a-InGaZnO₄ obtained at a quenching rate of 270 K ps⁻¹, Ga atom (bonded to 4 O; 3.34 Å from the defect) at an O vacancy (charge +2; the missing O was bonded to 1 In, 1 Ga and 2 Zn; nearest metals In at 2.4 Å, Zn at 2.4 Å, Ga at 2.6 Å, Zn at 3.0 Å and Zn at 3.2 Å) | r²SCAN (remark: not checked against measurements; a learned potential made the glass; without the cell's charged background, about 0.2 eV higher per unit of positive charge; with the core hole its sign may differ) | initial-state Ga 1s binding-energy shift (relative to its element's mean in the defect-free film): -0.08 eV | initial-state Ga 1s binding-energy shift (relative to the same atom without the defect): 0.12 eV
non-crystalline In–Ga–Zn oxide with [In]:[Ga]:[Zn] = 1:3:2, Ga atom (bonded to 4 O; 3.79 Å from the defect) at an O vacancy holding two H (charge +2; as one H on metal and a hydroxyl; the missing O was bonded to 2 Ga and 1 Zn; nearest metals Ga at 1.9 Å, Ga at 2.0 Å, Zn at 2.9 Å, Ga at 3.3 Å and Ga at 3.3 Å) | r²SCAN (remark: not checked against measurements; a learned potential made the glass; without the cell's charged background, about 0.2 eV higher per unit of positive charge; with the core hole its sign may differ) | initial-state Ga 1s binding-energy shift (relative to its element's mean in the defect-free film): 0.32 eV | initial-state Ga 1s binding-energy shift (relative to the same atom without the defect): 0.16 eV
amorphous Ga2O3, Ga atom (bonded to 5 O; 3.75 Å from the defect) at interstitial H (charge -1; as a hydroxyl; nearest metals Ga at 2.4 Å, Ga at 2.7 Å, Ga at 3.6 Å, Ga at 3.7 Å and Ga at 3.7 Å) | r²SCAN (remark: not checked against measurements; a learned potential made the glass; metals trap two of the electrons, and in HSE06 such forms are almost never as stable as charge +1; without the cell's charged background, about 0.2 eV higher per unit of positive charge; with the core hole its sign may differ) | initial-state Ga 1s binding-energy shift (relative to its element's mean in the defect-free film): 0.00 eV | initial-state Ga 1s binding-energy shift (relative to the same atom without the defect): 0.12 eV
amorphous oxide of In and Ga in the atomic ratio 1:5, Ga atom (bonded to 4 O; 3.66 Å from the defect) at an O vacancy holding one H (charge -1; as H on metal; the missing O was bonded to 3 Ga; nearest metals Ga at 1.8 Å, Ga at 1.9 Å, Ga at 2.2 Å, Ga at 3.3 Å and Ga at 3.9 Å) | r²SCAN (remark: not checked against measurements; a learned potential made the glass; metals trap two of the electrons, and in HSE06 such forms are almost never as stable as charge +1; without the cell's charged background, about 0.2 eV higher per unit of positive charge; with the core hole its sign may differ) | initial-state Ga 1s binding-energy shift (relative to its element's mean in the defect-free film): -0.37 eV | initial-state Ga 1s binding-energy shift (relative to the same atom without the defect): -0.04 eV